DFT results

orthorhombic Al<sub>2</sub>As<sub>2</sub>GaInP<sub>2</sub> in Pmm2, #25 was studied in GFN1-xTB (tight binding), where its energy of mixing from InGa3As2P2 and InAl3As2P2 in the Pmm2 structure equals -31.42 meV/atom.